Calculated properties

vacancy-compensated Er-doped Hf₀.₅Zr₀.₅O₂ (monoclinic, P21/c) with 6.25% Er on cation sites and 1.56% vacancies on O sites, Hf₁₅Zr₁₅Er₂O₆₃ SQS supercell, one configuration, matched to the polar phase's (001) plane at -2% biaxial strain, own lowest-energy orientation by HSE06 on r2SCAN+rVV10 geometries (remark: not checked against measurements; 4f levels left out) → highest filled level relative to the polar Pca21 film's (aligned at the anions) -0.11 eV, lowest empty level relative to the polar Pca21 film's (aligned at the anions) 0.24 eV
gaseous Ru(CO)4(PH3), name: tetracarbonyl(phosphine)ruthenium by binary-encounter-Bethe (BEB) theory on G0W0 levels//ωB97X-D3(BJ) (remark: not checked against measurements) → total electron-impact ionization cross section at 50 eV 21.1 Å², total electron-impact ionization cross section at 70 eV 22.7 Å², total electron-impact ionization cross section at 100 eV 22.6 Å², total electron-impact ionization cross section at 200 eV 18.7 Å², total electron-impact ionization cross section at 500 eV 11.3 Å², total electron-impact ionization cross section at 1000 eV 6.96 Å²
rutile GeO₂, Ag_Ge, charge 0, spin 1/2, about D2h symmetry, nucleus: Ge with 6 O at 1.86 to 1.92 Å, 2.92 Å from the atom with the most spin, mean of 2 alike by r2SCAN on HSE06 geometries (remark: the isotropic part lacks core polarization) → isotropic ⁷³Ge hyperfine coupling a 2.24 MHz, axial ⁷³Ge hyperfine coupling b (A∥ = a + 2b) -0.06 MHz
a-SiO₂ with OH (reconstructed), one impact of a neutral 25 eV Ar atom, target at 0 K, bombarded at normal incidence, line of incidence 1.06 Å from O (2.2 Å below the surface) and 1.50 Å from Si (2.4 Å below), depth zero at the highest host atom, negative on the vacuum side by r2SCAN molecular dynamics (remark: the total energy wasn't well conserved; one trajectory, not a mean; a learned potential made the glass) → gain in potential energy (at 1.2 fs) -0.03 eV, gain in potential energy (at 7.1 fs) 0.09 eV, gain in potential energy (at 13 fs) 1.09 eV, gain in potential energy (at 19 fs) 5.12 eV, gain in potential energy (at 22.9 fs) 7.62 eV, gain in potential energy (at 27.1 fs) 7.79 eV
HfO₂ (P4₂/nmc, tetragonal), Rh_Hf by DD-RSH-CAM → zero phonon line (electron capture at charge 0) 4.40 eV, relaxation energy (electron capture at charge 0) 1.10 eV, mean phonon energy (electron capture at charge 0) 79 meV, classical barrier to nonradiative capture (electron capture at charge 0) 2.49 eV, emission peak if radiative (electron capture at charge 0) 3.30 eV, emission width at 300 K (electron capture at charge 0) 0.73 eV
amorphous gallium zinc oxide with an atomic Ga:Zn ratio of 2:1, O atom (neighbours Ga at 1.89 Å (which has 4 O), Ga at 1.90 Å (4 O), Ga at 2.00 Å (5 O)), defect-free quenched configuration #7 by r2SCAN (remark: not checked against measurements; a learned potential made the glass) → initial-state O 1s binding-energy shift (relative to its element's mean in the defect-free film) 0.81 eV
near-interface oxygen interstitial in SiO₂/4H-SiC(112̄0), z = 0.0 Å into a-SiO₂ (z = 0 at interface 1), nearest bonded atoms 3 Si at q = +2 and 2 Si at q = -2 by TASK (remark: one site in one model; a metastable level in HSE06; includes a wider rearrangement of the stack; the defect moves or rebonds away from this site; its depth differs with its charge; the same calculation in HSE06 missed its lab check) → transition level above valence band of 4H-SiC (+2/+1) 1.04 eV, transition level above valence band of 4H-SiC (+1/0) 1.13 eV
NiSi2 (Fm-3m), Ta migration by the interstitial mechanism by r2SCAN → Bader charge of Ta (in the lowest state) 0.81 e, magnetic moment of Ta (in the lowest state) 0 μB, relaxation volume (in the lowest state) 18.1 Å³, shortest Ta-Si distance (in the lowest state) 2.50 Å, shortest Ta-Ni distance (in the lowest state) 2.80 Å
bare β-Si3N4(0001), surface N atom (bonded to 2 Si, and to C of the adsorbate; 0.2 Å below the adsorbate-free surface's top heavy atom) beside reacted HCOOH (split into OH (on Si) and CHO (on N and Si)), coverage 0.67 per nm² by r2SCAN on r2SCAN+rVV10 geometries (remark: the surface is metastable, as it has a lower form; other products may be lower; less sure, as electrons probably drifted into a level that the hole pulls down) → Bader charge of N (with the core hole, counting its charge) -1.49 e
ScAl (Pm-3m), In migration by the vacancy mechanism, starting from In on Sc's site and a vacancy of Sc, whose lowest pair has In moved to Al's site by optB86b-vdW on r2SCAN geometries (remark: the same calculation in r2SCAN missed its lab check; the whole cell distorts, so it may depend on the cell's size; an upper bound) → activation energy of diffusion at a fixed vacancy concentration 1.30 eV
amorphous indium gallium zinc oxide with an atomic ratio of In:Ga:Zn = 1:1:4, Zn atom (bonded to 4 O; 2.94 Å from the defect) at an O vacancy with one H 4.2 Å away (charge -1; as H on metal; the missing O was bonded to 4 Zn; the metals nearest to the vacant site are Zn at 1.5 Å, Zn at 1.7 Å, In at 2.1 Å, Zn at 2.7 Å and Zn at 3.3 Å) by r2SCAN (remark: not checked against measurements; a learned potential made the glass; it may ionize in a larger cell; metals trap two of the electrons, and in HSE06 such forms are almost never as stable as charge +1; without the cell's charged background, about 0.2 eV higher per unit of positive charge; with the core hole its sign may differ) → initial-state Zn 1s binding-energy shift (relative to its element's mean in the defect-free film) -0.09 eV, initial-state Zn 1s binding-energy shift (relative to the same atom without the defect) 0.12 eV
amorphous gallium zinc oxide with an atomic Ga:Zn ratio of 1:2, O atom (bonded to 1 Ga and 2 Zn at 1.79 to 1.96 Å) (the higher in coupling of 2 such), defect-free quenched configuration #6 by HSE06 on r2SCAN geometries (remark: such values missed their lab check; a learned potential made the glass) → quadrupole coupling C_Q of ¹⁷O 5.16 MHz
complex of Cl with a Ge dangling bond (three Ge neighbors) in the vicinity of the Ge(001)/HfO₂ interface, 0.4 Å inside the Ge from interface 1, where its top (001) surface meets HfO₂ by HISS (remark: one site in one model; the site was built around H, so may be tight; a lower structure may be missing; not checked against measurements) → passivation reaction energy (negative if exothermic) exchanging atoms with Cl2 molecules (Fermi level at mid-gap of Ge) -0.63 eV, passivation reaction energy (negative if exothermic) from HCl, releasing 1/2 H2 (Fermi level at mid-gap of Ge) 0.39 eV
C–F bond cleavage in chemisorbed CF, leaving C and F adatoms on Pt(111) by harmonic transition-state theory on RPBE//rev-vdW-DF2 → log10 of the forward rate constant in s⁻¹ (200 °C) -7.2, log10 of the forward rate constant in s⁻¹ (300 °C) -3.6, log10 of the forward rate constant in s⁻¹ (400 °C) -1.1, log10 of the backward rate constant in s⁻¹ (300 °C, per site at unit coverages) 6.3
V_O near the Al₂O₃/Si(001) interface, 2.3 Å into the amorphous Al2O3 from interface 2, the lower (001) face of Si against Al2O3, at a site bonded to 3 Al, Fermi level at the VBM of Si, against O2 molecules by HISS (remark: one site in one model; not checked against measurements) → formation energy (charge 0) 6.71 eV
clean Si(001)-2×1, band of the Si-Si stretch of SiH3 bonded to Si (mixed with the motion of the slab's own bonds; one mode per cell) at the reacting site after the step SiH4(g) → SiH3* + H* (at the two atoms of one dimer (bare Si and bare Si)), 2.4 nm² cell by r2SCAN+rVV10 (remark: not checked against measurements; the product may have lower forms) → infrared intensity (per cell, field normal to the surface) 0.2 km/mol